When Ca4Mg3H14 in P-62m is calculated with r2SCAN meta-GGA, the theoretical bandgap energy is 3.62 eV. When Co2B in I4/mcm (species: O2) is calculated with r2SCAN meta-GGA, the −ΔE_rxn for O2 uptake is 7.71 eV per molecule and the first-step O2 uptake by mass is 18.7 %. We ran HSE06 hybrid DFT on columbite CdNb2O6 and found that its theoretical bandgap energy is 3.37 eV. When HfZr2N3 in P-3m1 is calculated with r2SCAN meta-GGA, the bulk modulus is 268 GPa. When TiSn2O6 in P4_2/mnm is calculated with r2SCAN+rVV10, the average volume per atom is 11.5 A^3/atom. When Sr2Nb5O9 in P4/mmm is calculated with DFT (PBEsol), the G is 105 GPa and the E-modulus is 268 GPa. We ran r2SCAN meta-GGA on the (102) surface of CaPtAl6 in P4/mmm and found that its work function Φ is 4.33 eV. When the (001) KVO2(SeO4)·H2O surface in P2_1/c is calculated with r2SCAN meta-GGA, the surface energy is 0.29 J m-2. When FeCo5Ga4 in P4/mmm is calculated with r2SCAN, from the optical spectrum, the Drude plasma energy ħω_p is 4.28 eV. When Heusler Pd2MnSb in Fm-3m is calculated with r2SCAN, for the best-conducting or the mean polarisation (remark: above a zero of ε1 at 1.44 eV that is too damped to count), the energy of the first plasmon for the polarisation of highest conductivity or averaged over polarisations is 12.52 eV. We ran r2SCAN+U on RaNi2F6 in P-31m (remark: the magnetic order is undecided) and found that its magnetic moment is 0.00 μ_B/atom. We ran phonons alone in PBEsol, at 300 K on δ-HfN and found that its electron MFP at 300 K is 6.1 nm. We ran r2SCAN with the gap of HSE06, with independent particles on Sr3MoO6 in R-3 and found that its largest principal refractive index at 532 nm is 2.12. When Th3P4-type La3Se4 is calculated with r2SCAN meta-GGA, the bulk modulus is 68 GPa. When Pd8InBi2 in Immm is calculated with the Boltzmann equation for a metal (r2SCAN, scaled by Ziman's formula, with PBEsol's spin-orbit correction), the r2SCAN Ziman electron-phonon resistivity at 77 K, SOC-corrected where applicable is 4.01 micro-ohm cm. We ran an optimally tuned hybrid with spin-orbit coupling on AgHg2BS4 in I-4 and found that its theoretical bandgap energy is 1.35 eV. We ran r2SCAN meta-GGA on Ti2NbC in C2/m and found that its G is 57 GPa and its E-modulus is 152 GPa. We ran Boltzmann equation in r2SCAN on ZrVO4 in P2/c and found that its off-diagonal fraction κ_OD/κ_L at 300 K (BTE, r2SCAN) is 5.76 % and its mode-averaged phonon linewidth normalized by frequency at 300 K with the r2SCAN meta-GGA is 1.8 %. We ran r2SCAN meta-GGA on In2SbSe in P4/mmm and found that its G is 31 GPa and its E-modulus is 80 GPa. We ran r2SCAN meta-GGA on Zr3S in P42/n and found that its ΔH_f is -0.90 eV/atom. We ran r2SCAN meta-GGA on CaTi4Rh5 in P4/mmm and found that its ΔH_f is -0.77 eV/atom. We ran r2SCAN meta-GGA on YGaTeO6 in P-31c and found that its average volume per atom is 12.2 A^3/atom. We ran r2SCAN, with independent particles on cubic perovskite SrFeO3 in Pm-3m and found that its film k at 248 nm is 0.43 and its n_film(248 nm) is 1.36. We ran r2SCAN+rVV10 on the (123) surface of AgCuZnGeTe4 in I-4 and found that its surface energy is 0.52 J m-2. We ran r2SCAN+D4 on the (10-17) surface of ZnAl in R-3m and found that its work function Φ is 4.11 eV. We ran perturbation theory (r2SCAN) on Li2MgGeO4 in Pc and found that its electronic relative permittivity ε_el provided to AMSET is 2.8. When HgCd2Te3 in Cmc21 is calculated with Boltzmann equation in r2SCAN+rVV10, the off-diagonal fraction κ_OD/κ_L at 300 K (BTE, r2SCAN) is 12.88 %, the ratio of maximum to minimum directional lattice thermal conductivity at 300 K from the Boltzmann transport equation with the r2SCAN functional is 1.24, the lowest directional κ_L at 300 K (r2SCAN, phonon BTE) is 0.79 W/m·K, the average relative linewidth ⟨Γ/ω⟩ at 300 K from the r2SCAN phonon Boltzmann equation is 5.53 % and the average lattice thermal conductivity at 300 K from the Boltzmann transport equation with r2SCAN is 0.86 W/m·K. We ran HSEsol on TiO(SO4) in Pnma and found that its ΔH_f is -2.24 eV/atom. Measurements on TiO(SO4) (phase not stated) find a formation enthalpy of -1637 kJ/mol, or -2.4238 eV/atom (298 K). When hcp Zn in P63/mmc is calculated with r2SCAN+rVV10, the G is 49 GPa and the E-modulus is 123 GPa. Measurements on it find a shear modulus of 43.4 GPa (293 K) and a Young's modulus of 104.5 GPa (298 K, commercially pure). We ran r2SCAN, from the optical spectrum on Mg3Au2In in P-3m1 and found that its Drude plasma energy ħω_p is 6.89 eV. When HgGa2Se2 in R-3m is calculated with HSE06 hybrid DFT, the hole Fermi surface complexity factor (HSE06) is 4.3, the hole mass m_h along the lowest-mass direction with the HSE06 hybrid functional is 0.14 mₑ, the largest principal hole effective mass (HSE06) is 2.64 mₑ, the HSE06 minimum direct VB1–VB2 splitting near the VBM is 1.04 eV, the assured hole Fermi surface complexity factor (HSE06) is 4.3 and the assured DOS mass m_d* for holes from HSE06 is 1.00 mₑ. When Sc3RuSi3 in C2/m is calculated with r2SCAN meta-GGA, the G is 78 GPa and the E-modulus is 193 GPa.